[r2SCAN] bcc Mo Σ9 (114)[1-10] symmetric tilt grain boundary, Ru diffusion (remark: this method missed its lab check): migration energy of the Ru–vacancy pair on Mo sites along [1-10] = 1.34 eV, migration energy of the Ru–vacancy pair on Mo sites along [22-1] = 1.80 eV, energy barrier for Ru interstitial or interstitialcy migration along [1-10] = 1.20 eV, energy barrier for Ru interstitial or interstitialcy migration along [22-1] = 2.13 eV